{"formula": "Am1 Li1 O4 Ti1", "sg": "P4/nmm", "xc": "r2SCAN meta-GGA", "volume [Å³ per atom]": 11.9}